| Compound | Space group | Case | Functional | Remark | E<sub>em</sub> (radiative e⁻ capture, initial charge +1) [eV] |
|---|---|---|---|---|---|
| CN<sub>4</sub>Si<sub>2</sub> | Aea2 | B<sub>i</sub> | r²SCAN with HSE06 band edges | a lower state may be missing; such peaks were too low in GaN | 1.53 |